Computed values

With DFT (PBEsol), we obtain for MnFe3 in P4/mmm a net magnetization of 1.79 μB/atom.